According to r2SCAN with independent particles and HSE06's gap, at 420 nm, monoclinic La3O6Y in C2/m (gap: HSE06, wavelength: 420, thickness: 500) has a real part of the refractive index at 420 nm (provided the direct gap exceeds the photon energy) of 2.10 and a birefringence at 420 nm (if below the direct band gap) of 0.033.